Simulation summary

DFT (r2SCAN) predicts that an In atom (bonded to 6 O; 3.81 Å from the defect) at an O vacancy holding one H (charge +1; as H on metal; the missing O was bonded to 2 Ga and 1 Zn; nearest metals Ga at 1.7 Å, Ga at 1.9 Å, Zn at 2.3 Å, Ga at 3.6 Å and In at 3.8 Å) in low-density amorphous InGaZnO4 (4.75 g/cm³) (remark: not checked against measurements; a learned potential made the glass; without the cell's charged background, about 0.2 eV higher per unit of positive charge; with the core hole its sign may differ) has an initial-state ΔBE(In 1s) vs. the In mean in the defect-free film of 0.12 eV and an initial-state In 1s core-level binding energy shift relative to the same atom in the defect-free structure of 0.02 eV.